{"compound": "monoclinic ordered Zr₀.₅Ti₀.₅S₃", "space_group": "Pm", "method": "rVV10", "average volume per atom [Å³ per atom]": 20.3}
{"compound": "orthorhombic CdSrF₄", "space_group": "Cmc2₁", "method": "DFT-PBEsol", "effective mass of electrons [m_0]": 0.58}
{"compound": "cubic scandium niobate", "space_group": "F4̄3m", "method": "DFT-PBEsol", "formation enthalpy [eV/atom]": -2.95}
{"compound": "Ba4SbAs", "space_group": "Cmcm", "method": "DFT-PBEsol", "formation enthalpy [eV/atom]": -0.88}
{"compound": "RuAu3", "space_group": "Pm-3m", "method": "DFT-PBEsol", "minimum optical phonon frequency ω_min at the Γ point (imaginary modes negative) [1/cm]": 90.39, "λe-ph": 0.450, "electronic mean free path ℓ at room temperature [nm]": 3.298}
{"compound": "In4As3Sb", "space_group": "P-4m2", "method": "DFT-r2SCAN", "remark": "without LO-TO splitting", "highest optical phonon frequency at Γ [1/cm]": 216}
{"compound": "MgV3N", "space_group": "Pm-3m", "method": "DFT-r2SCAN", "density of states within about 0.2 eV of the Fermi energy [states/eV per atom]": 1.392, "unscreened plasma energy averaged over polarisation directions [eV]": 3.482, "direction-averaged resistivity scaling figure of merit (ρ0λ) [10⁻¹⁶ Ω m²]": 7.877}
{"compound": "monoclinic Mo₂TiTa", "space_group": "C2/m", "system": "on the lattice of TaWMo2", "method": "AM05", "density of states within about 0.2 eV of the Fermi energy [states/eV per atom]": 1.167, "mean Fermi speed [10⁵ m/s]": 4.441}
{"compound": "trigonal Sr₃SSe₂", "space_group": "P3̄m1", "system": "+1% uniaxial strain along [1-100], other dimensions held", "method": "PET-MAD-S 1.6 (machine-learned potential)", "minimum optical phonon frequency ω_min at the Γ point (imaginary modes negative) [1/cm]": 76.55}
{"compound": "hexagonal NaIF₂", "space_group": "P6₃/mmc", "method": "r2SCAN+D3(BJ)", "remark": "doubtful: it includes the strain energy of another functional's geometry", "formation enthalpy [eV/atom]": -1.93}
{"compound": "monoclinic ordered Ga₀.₂₅In₀.₇₅As₀.₇₅Sb₀.₂₅", "space_group": "Cm", "method": "PET-OMat-S (machine-learned potential)", "Debye temperature from elastic constants [K]": 236.2}
{"compound": "tetragonal MgBeGe₂As₄", "space_group": "I4̄2m", "method": "rVV10", "remark": "without LO-TO splitting", "highest optical phonon frequency at Γ [1/cm]": 484}